| Compound | Symmetry | System | Functional | Remark | Result | lab value |
|---|---|---|---|---|---|---|
| fcc Cu Σ13 (510)[001] symmetric tilt GB with Ti at the boundary | - | substitutional at Cu site, 1.02 solute atoms/nm² | PBEsol + Landauer transport | the same calculation in r2SCAN missed its lab check on pure metals' clean boundaries; what a magnetic solute adds depends strongly on the functional; the functionals differ on the solute's moment; may not be converged; its magnetic state is unsure | spin-resolved specific resistance (spin up) 0.493 fΩ m²; specific resistance for spin-down electrons 0.493 fΩ m² | - |
| bare W(110) slab | - | trichloro(cyclopentadienyl)hafnium adsorbed, 10 Pa gas pressure, 1.13 nm² cell | transition-state theory on optB88-vdW//r2SCAN+rVV10 | not checked against measurements; the adsorbed molecule has a nearly broken bond | log10 of the equilibrium fractional coverage by the intact molecule at 250 °C, ignoring reactions 0.0 | - |
| clean C54-TiSi2(001) | - | surface Ti atom (bonded to H and 8 Si, and to C and Al of the adsorbate; 0.1 Å above the adsorbate-free surface's top heavy atom) beside intact adsorbed AlMe2(OiPr), coverage 0.64 × 10¹⁴ cm⁻² | r2SCAN ΔSCF on r2SCAN+rVV10 geometries | its lab check passed, but had no case like this; the thin slab distorts; the surface is metastable, as it has a lower form; a bond of the surface opens | ΔBE(Ti 2p3/2) vs. the substrate peak 0.69 eV; initial-state part of BE(Ti 2p3/2) − BE(substrate Ti 2p3/2) 1.11 eV; final-state relaxation term in BE(Ti 2p3/2) − BE(substrate Ti 2p3/2) -0.42 eV | - |
| beta-Si3N4 (0001) surface, 6.0 NH2/nm² + 6.0 NH/nm² | - | reaction N-H* + HfCp(NMe2)3 → N-Hf(C5H5)(NMe2)2* + HNMe2 (first ligand exchange), in-plane supercell area 1.50 nm² | RPBE//r2SCAN+rVV10 | r2SCAN+rVV10 missed its lab check on barriers; includes a rearrangement after desorption | ΔE‡_overall, largest rise from any state to a subsequent one, desorption step included 2.59 eV | - |
| gas-phase dissociative electron attachment e⁻ + InMe2(NSi2H6) → InMe2⁻ + NSi2H6 | - | - | B2GP-PLYP-D3(BJ)//ωB97X-D3(BJ) | not checked against measurements | thermodynamic threshold (T = 0 K) 2.58 eV | - |
| Si | Fd-3m | cleavage through a sheet of Zn on Si sites in the (111) plane, 1.95 Zn per nm² or 1 per 4 primitive cells of the plane, neutral cell, cut between atomic planes 2.36 Å apart | r²SCAN | on a k-mesh that may miss the band edges | calculated band-gap energy at an unrelaxed cleavage opening of 0.25 Å 0.00 eV; calculated band-gap energy at an unrelaxed cleavage opening of 0.45 Å 0.00 eV; calculated band-gap energy at an unrelaxed cleavage opening of 0.59 Å 0.00 eV; calculated band-gap energy at an unrelaxed cleavage opening of 0.65 Å 0.00 eV; calculated band-gap energy at an unrelaxed cleavage opening of 0.9 Å 0.00 eV; calculated band-gap energy at an unrelaxed cleavage opening of 1.4 Å 0.00 eV | - |
| gas-phase dissociative ionization e⁻ + VO(OMe) → V(OMe)⁺ + O + 2 e⁻ | - | - | ωB97M-V//ωB97X-D3(BJ) | not checked against measurements | thermodynamic threshold (T = 0 K) 12.77 eV | - |
| GaN(0001)-(2×2)-Ga_ad, clean surface | - | reaction PH3(g) → PH2* + H* (dissociative adsorption; PH2 goes to the Ga rest atom and H to the Ga adatom) at an adatom and the nearest rest atom (bare Ga and bare Ga), in-plane supercell area 1.05 nm² | r2SCAN+rVV10 | this method missed its lab check on barriers | activation energy from the adsorbed state 0.72 eV; energy of the transition state above the separated reactants -0.58 eV; reverse activation energy 1.08 eV | - |
| NiSi | Pnma | randomly distributed C interstitials, 12.0 per 100 host sites, initial site from a DFT search, static lattice, directionally averaged | PBEsol + Kubo-Greenwood | not checked against measurements; the interstitials may not be on their most stable site; another site could change it twofold or more; a cell changed shape, which a film might not allow; not fully relaxed | residual electrical resistivity 189 μΩ·cm; concentration-normalised residual resistivity of the defects 16 μΩ cm per % of sites | - |
| Co(11-26) surface | P63/mmc | vicinal to (0001), no surface reconstruction | LDA on rescaled PBEsol geometries | not checked against measurements | specific surface energy 3.33 J m⁻² | Co (phase not stated): mean surface energy = 1.95 J/m² (at melting point) |
| third transition state in the aqueous cleavage of the Si-N bond of Si(NH2)3-NHBH2 (a cluster model of SiBN) by water | - | 3 further explicit waters, in pure water, associative path; at this point: Si-N breaks and H transfer | B3LYP-D4/C-PCM | - | d(Si–N) for the bond to the leaving group 2.672 Å; imaginary frequency magnitude 201 cm⁻¹ | - |
| gas-phase dissociative ionization e⁻ + Mg(OMe) → Mg + OCH3⁺ (rearranged) + 2 e⁻ | - | - | ωB97M-V//ωB97X-D3(BJ) | not checked against measurements | thermodynamic threshold (T = 0 K) 9.40 eV | - |
| isolated system of one neutral aluminum atom and one neutral cesium atom | - | head-on approach along the lowest potential curve found, at the stated c.m. energy | scalar-relativistic r2SCAN | not checked against measurements | distance of closest approach r0 at E = 1 eV 2.334 Å; distance of closest approach r0 at E = 3 eV 2.101 Å; distance of closest approach r0 at E = 10 eV 1.774 Å; distance of closest approach r0 at E = 30 eV 1.458 Å; distance of closest approach r0 at E = 100 eV 1.095 Å; distance of closest approach r0 at E = 300 eV 0.804 Å | - |
| HfSiO4 | I41/amd | N on O's site, charge -1, Cs symmetry, local vibrational mode: the 2nd highest of 2, in a phonon gap | r²SCAN | its lab check passed, but had no case like this; may lie within the host's longitudinal optical band | ω_harm 702 cm⁻¹ | - |
| amorphous In-Ga-Zn oxide (In:Ga:Zn = 1:2:1) | - | O atom (bonded to 2 In, 1 Ga and 1 Zn; 3.71 Å from the defect) at an O vacancy holding one H (charge -1; as H on metal; the missing O was bonded to 1 In and 2 Ga; nearest metals Ga at 1.9 Å, In at 2.5 Å, Ga at 2.7 Å, In at 3.0 Å and In at 3.6 Å) | HSE06 on r2SCAN geometries | such values missed their lab check; a learned potential made the glass; metals trap two of the electrons, and in HSE06 such forms are almost never as stable as charge +1; includes a lasting rearrangement of the glass | ¹⁷O QCC (C_Q) 2.77 MHz | - |
| Mo2C | Pbcn | vacancy-assisted Co migration, on the Mo site, paired with a V_Mo, axes a < c < b | RPBE on r2SCAN geometries | not checked against measurements | vacancy–solute binding energy, positive for attraction 0.40 eV | - |